Calculated properties

- reaction [TeO2(OH)(H2O)]⁻(aq) ⇌ [TeO3]²⁻(aq) + H2O + H⁺(aq): ωB97M-V/SMD//B3LYP-D4 with 12 explicit outer waters (remark: this method missed its lab check; the method's mean absolute error on like measurements is 1.6 log units) −log Ka at 25 °C 10.6, standard reaction free energy ΔG° at 25 °C 60.2 kJ/mol
- the aqueous equilibrium [WO2(C2H4O2)2(OH)2] ⇌ [WO2(C2H3O2)2(OH)(H2O)]⁻ + H⁺, ligand, in any protonation state: acetate: DLPNO-CCSD(T)/CBS//B3LYP-D4 plus ωB97M-V/SMD solvation with no outer waters and a literature proton hydration energy (remark: the same calculation in ωB97M-V/SMD missed its lab check; the method's mean absolute error on like measurements is 4.4 log units) −log Ka at 25 °C 0.8
- formation of neutral [Ru(C5H7O2)(OH)(H2O)3] and H⁺ from the [Ru(C5H7O2)(H2O)4]⁺ cation in water, ligand, in any protonation state: acetylacetonate: ωB97M-V/SMD//B3LYP-D4 with 12 explicit outer waters plus a DLPNO-CCSD(T) correction found without them (remark: the same calculation in ωB97M-V/SMD missed its lab check; the method's mean absolute error on like measurements is 1.9 log units) −log Ka at 25 °C 10.1
- the aqueous equilibrium [Ta(HPO4)(OH)4(H2O)]⁻ ⇌ [TaO(HPO4)(OH)3(H2O)]²⁻ + H⁺, ligand, in any protonation state: phosphate: PBE0-D3(BJ)/SMD//B3LYP-D4 with no outer waters and a literature proton hydration energy (remark: the same calculation in ωB97M-V/SMD missed its lab check; the method's mean absolute error on like measurements is 4.1 log units) −log Ka at 25 °C 7.7